Calculated properties

| Formula | Symmetry | Theory | Remark | Result |
|---|---|---|---|---|
| triclinic Br3ClCsOV | P1 | r2SCAN+D3(BJ)-ATM | doubtful | harmonic mean of the directional hole effective masses 2.451 m_0 |
| trigonal Cl6GeRbSc | P312 | r2SCAN+rVV10 | doubtful | harmonic mean of the directional hole effective masses 7.439 m_0 |
| tetragonal BeCN2 | I-4m2 | LDA | doubtful | harmonic mean of the directional hole effective masses 0.730 m_0 |
| cubic HgKNaTe | F-43m | PBEsol | - | harmonic mean of the directional hole effective masses 0.421 m_0; GH 9.59 GPa; polycrystalline Young's modulus (Hill) 24.82 GPa; second-order elastic constant C11 35.66 GPa; second-order elastic constant C12 12.43 GPa |
| cubic Mg6S8Sn | Fm-3m | TM | - | harmonic mean of the directional hole effective masses 0.786 m_0 |
| cubic Ba4O12PbZr3 | Im-3m | rMGGAC | doubtful | harmonic mean of the directional hole effective masses 1.283 m_0 |
| Ag2BaGeCl6 | R3 | r2SCAN+rVV10+SOC | doubtful | harmonic mean of the directional hole effective masses 1.847 m_0 |
| rhombohedral GaInSSe | R3m | r2SCAN+D3(BJ) | - | harmonic mean of the directional hole effective masses 0.331 m_0 |
| tetragonal FeNb2NiSn2 | I-42d | PBEsol | - | harmonic mean of the directional hole effective masses 2.444 m_0; GH 80.05 GPa; polycrystalline Young's modulus (Hill) 207.1 GPa; second-order elastic constant C11 301.9 GPa; second-order elastic constant C12 98.68 GPa |
| tetragonal Bi2Mg4RbSb | P4/mmm | r2SCAN | - | harmonic mean of the directional hole effective masses 0.485 m_0 |
| rhombohedral AsCdGaSe | R3m | HLE16 | - | harmonic mean of the directional hole effective masses 0.151 m_0 |
| orthorhombic AlN3W | Ama2 | TASK | - | harmonic mean of the directional hole effective masses 1.594 m_0 |